DFT results

When a Ga atom (bonded to 4 O; 3.58 Å from the defect) at an O vacancy holding one H (charge +1; as H on metal; the missing O was bonded to 1 In, 1 Ga and 2 Zn; nearest metals Zn at 2.1 Å, Ga at 2.1 Å, In at 2.1 Å, Zn at 2.3 Å and Zn at 3.3 Å) in InGaZnO4 with an amorphous structure is calculated with r²SCAN (remark: such values missed their lab check; a learned potential made the glass), the ⁷¹Ga quadrupole coupling C_Q (eQV_zz/h) is 16.4 MHz and the η_Q is 0.23.